{"formula": "BaPt2Al", "sg": "Pmmn", "xc": "r2SCAN, from the Fermi surface", "mean plasma frequency [eV]": 4.34}